Computed values

## Cs2NbSbO6 (space group Fm-3m)
r2SCAN meta-GGA results
remark: doubtful: the cell and its end members may not have kept one structure
mixing enthalpy with respect to Pm3̄m CsSbO₃ and Pm3̄m CsNbO₃: -35.80 meV/atom